{"compound": "amorphous Pb0.36La0.14Te0.5Ox", "method": "r2SCAN+rVV10", "remark": "a learned potential made the glass", "high-frequency relative permittivity (ε_∞)": 4.48, "ε_s": 21.4}
{"compound": "amorphous Se0.63Te0.32As0.05", "method": "r2SCAN+rVV10", "remark": "a learned potential made the glass; this method failed its lab check; its conductivities tend to be low", "Allen-Feldman thermal conductivity at 300 K [W/m·K]": 0.141, "thermal diffusivity α at 300 K [mm²/s]": 0.113}
{"compound": "amorphous Zr0.65Ba0.19Ti0.16Ox", "method": "r2SCAN+rVV10", "remark": "a learned potential made the glass", "high-frequency relative permittivity (ε_∞)": 4.43, "ε_s": 21.5}
{"compound": "amorphous Ge0.36Te0.36Sb0.28", "method": "r2SCAN+rVV10", "remark": "a learned potential made the glass", "ρ [g cm⁻³]": 5.690, "E [GPa]": 31.537, "average coordination number": 3.097, "mean bond length [Å]": 2.722, "formation energy E_f [eV per atom]": 0.088}
{"compound": "amorphous Sn0.67Ge0.18Zn0.09Al0.06Ox", "method": "r2SCAN+rVV10", "remark": "a learned potential made the glass; this method failed its lab check; its conductivities tend to be low", "Allen-Feldman thermal conductivity at 100 K [W/m·K]": 0.417, "Allen-Feldman thermal conductivity at 150 K [W/m·K]": 0.563, "Allen-Feldman thermal conductivity at 200 K [W/m·K]": 0.665, "Allen-Feldman thermal conductivity at 250 K [W/m·K]": 0.738, "Allen-Feldman thermal conductivity at 400 K [W/m·K]": 0.852, "Allen-Feldman thermal conductivity at 500 K [W/m·K]": 0.887}
{"compound": "amorphous Ta0.93Al0.07Ox", "method": "r2SCAN+rVV10", "remark": "a learned potential made the glass", "ρ [g cm⁻³]": 7.352, "E [GPa]": 92.049, "mean cationic coordination number ⟨CN⟩": 5.506, "mean bond length [Å]": 1.947, "formation energy E_f [eV per atom]": -3.035}
{"compound": "amorphous Al65Si35 oxynitride with 18% N", "method": "r2SCAN+rVV10", "remark": "a learned potential made the glass; this method failed its lab check; its conductivities tend to be low", "Allen-Feldman thermal conductivity at 300 K [W/m·K]": 1.28, "thermal diffusivity α at 300 K [mm²/s]": 0.566}
{"compound": "amorphous Al0.78B0.1Li0.07Si0.05Ox", "method": "r2SCAN+rVV10", "remark": "a learned potential made the glass", "k_min(300 K) in the Cahill-Pohl model [W/m·K]": 1.4, "κ_min (Cahill-Pohl, high-T limit) [W/m·K]": 1.8, "longitudinal sound velocity v_l [km/s]": 7.47, "S-wave velocity [km/s]": 4.22}
{"compound": "amorphous silicon-carbon (36 at.% Si and 64 at.% C, mass density 2.043 g cm⁻³)", "method": "r2SCAN+rVV10", "remark": "a learned potential made the glass; this method failed its lab check; its conductivities tend to be low", "Allen-Feldman thermal conductivity at 100 K [W/m·K]": 0.369, "Allen-Feldman thermal conductivity at 150 K [W/m·K]": 0.562, "Allen-Feldman thermal conductivity at 200 K [W/m·K]": 0.699, "Allen-Feldman thermal conductivity at 250 K [W/m·K]": 0.794, "Allen-Feldman thermal conductivity at 400 K [W/m·K]": 0.944, "Allen-Feldman thermal conductivity at 500 K [W/m·K]": 0.992}
{"compound": "amorphous Ge45Sb11Se29Te15", "method": "r2SCAN+rVV10", "remark": "a learned potential made the glass; its conductivities tend to be high", "k_min(300 K) in the Cahill-Pohl model [W/m·K]": 0.36, "κ_min (Cahill-Pohl, high-T limit) [W/m·K]": 0.37, "longitudinal sound velocity v_l [km/s]": 2.86, "S-wave velocity [km/s]": 1.60}
{"compound": "amorphous Hf45Zr37Sc18 oxide", "method": "r2SCAN+rVV10", "remark": "a learned potential made the glass; this method failed its lab check; its conductivities tend to be low", "Allen-Feldman thermal conductivity at 300 K [W/m·K]": 0.945, "thermal diffusivity α at 300 K [mm²/s]": 0.361}
{"compound": "amorphous Sn0.38Ga0.31Zn0.23In0.08Ox", "method": "r2SCAN+rVV10", "remark": "a learned potential made the glass", "ρ [g cm⁻³]": 6.043, "E [GPa]": 118.220, "mean cationic coordination number ⟨CN⟩": 5.148, "mean bond length [Å]": 2.017, "formation energy E_f [eV per atom]": -1.798}
{"compound": "amorphous zinc-tin-oxygen (20 at.% Zn, 20 at.% Sn and 60 at.% O)", "system": "titanium substitutional on tin, mean over sites, Fermi level at the valence band's top, against ω-Ti and grey Sn", "method": "r²SCAN", "remark": "the same calculation in HSE06 failed its lab check; a learned potential made the glass", "defect formation energy E_f in the +1 charge state [eV]": -4.36, "defect formation energy E_f in the 0 charge state [eV]": -4.50}
{"compound": "Fe0.82Si0.08P0.05Zr0.05 glass", "method": "r²SCAN", "remark": "a learned potential made the glass", "harmonic lattice specific heat C_V at 100 K [J/g·K]": 0.237, "harmonic lattice specific heat C_V at 150 K [J/g·K]": 0.326, "harmonic lattice specific heat C_V at 200 K [J/g·K]": 0.374, "harmonic lattice specific heat C_V at 250 K [J/g·K]": 0.401, "harmonic lattice specific heat C_V at 300 K [J/g·K]": 0.417, "harmonic lattice specific heat C_V at 400 K [J/g·K]": 0.434}
{"compound": "amorphous hafnium lanthanum silicon oxynitride (Hf0.76La0.16Si0.08O0.881N0.692)", "method": "r2SCAN+rVV10", "remark": "a learned potential made the glass; this method failed its lab check; its conductivities tend to be low", "Allen-Feldman thermal conductivity at 100 K [W/m·K]": 0.379, "Allen-Feldman thermal conductivity at 150 K [W/m·K]": 0.506, "Allen-Feldman thermal conductivity at 200 K [W/m·K]": 0.602, "Allen-Feldman thermal conductivity at 250 K [W/m·K]": 0.673, "Allen-Feldman thermal conductivity at 400 K [W/m·K]": 0.789, "Allen-Feldman thermal conductivity at 500 K [W/m·K]": 0.825}
{"compound": "amorphous La2Si2O7", "system": "Nb on La's site", "method": "HSE06", "remark": "this method missed its lab check; a learned potential made the glass", "spread (1σ) across sites of the vertical defect level above E_v for charge +2 to +1 [eV]": 0.24, "spread (1σ) across sites of the vertical defect level above E_v for charge +1 to +2 [eV]": 0.22, "spread (1σ) across sites of the vertical defect level above E_v for charge +1 to 0 [eV]": 0.11, "spread (1σ) across sites of the vertical defect level above E_v for charge 0 to +1 [eV]": 0.36, "spread (1σ) across sites of the vertical defect level above E_v for charge -1 to 0 [eV]": 0.36}
{"compound": "amorphous Zn0.74Al0.26Ox", "method": "r2SCAN+rVV10", "remark": "a learned potential made the glass", "ρ [g cm⁻³]": 4.787, "E [GPa]": 96.184, "mean cationic coordination number ⟨CN⟩": 4.137, "mean bond length [Å]": 1.931, "formation energy E_f [eV per atom]": -2.043}
{"compound": "amorphous hafnium aluminum silicon oxynitride (Hf0.38Al0.34Si0.28O1.519N0.207)", "method": "r²SCAN", "remark": "a learned potential made the glass", "low-frequency dielectric constant": 11.540}
{"compound": "amorphous Zr0.51B0.2Si0.15P0.14", "method": "r²SCAN", "remark": "a learned potential made the glass", "Kubo–Greenwood ρ_dc at 300 K [μΩ-cm]": 228}
{"compound": "amorphous BCNH (atomic ratio B:C:N:H = 20:12:18:50, mass density 1.810 g cm⁻³)", "method": "r2SCAN+rVV10", "remark": "a learned potential made the glass; the glass is under strong stress", "high-frequency relative permittivity (ε_∞)": 3.60, "ε_s": 4.95}
{"compound": "amorphous Hf-Zr-O (cation ratio Hf:Zr = 78:22)", "method": "r2SCAN with HSE06's shift", "remark": "a learned potential made the glass", "calculated optical band gap E_g from the Tauc plot [eV]": 5.229, "index of refraction at 633 nm": 2.129}
{"compound": "amorphous indium-gallium-zinc-oxygen (14.3 at.% In, 14.3 at.% Ga, 14.3 at.% Zn and 57.1 at.% O)", "system": "strontium substitutional on zinc, site-averaged", "method": "HSE06", "remark": "this method missed its lab check; a learned potential made the glass; only 1 of 6 sites gave a value", "unrelaxed charge transition level from E_VBM, 0 → +1 in the 0 geometry [eV]": -0.16, "unrelaxed charge transition level, energy below E_CBM, 0 → +1 in the 0 geometry [eV]": 2.93}
{"compound": "amorphous Mg0.38Al0.31Si0.2Na0.11Ox", "method": "r2SCAN+rVV10", "remark": "a learned potential made the glass; this method failed its lab check; its conductivities tend to be low", "Allen-Feldman thermal conductivity at 100 K [W/m·K]": 0.511, "Allen-Feldman thermal conductivity at 150 K [W/m·K]": 0.755, "Allen-Feldman thermal conductivity at 200 K [W/m·K]": 0.925, "Allen-Feldman thermal conductivity at 250 K [W/m·K]": 1.04, "Allen-Feldman thermal conductivity at 400 K [W/m·K]": 1.23, "Allen-Feldman thermal conductivity at 500 K [W/m·K]": 1.29}
{"compound": "amorphous La66Al34 oxynitride with 16% N", "method": "r2SCAN+rVV10", "remark": "a learned potential made the glass", "k_min(300 K) in the Cahill-Pohl model [W/m·K]": 0.81, "κ_min (Cahill-Pohl, high-T limit) [W/m·K]": 0.89, "longitudinal sound velocity v_l [km/s]": 4.94, "S-wave velocity [km/s]": 2.50}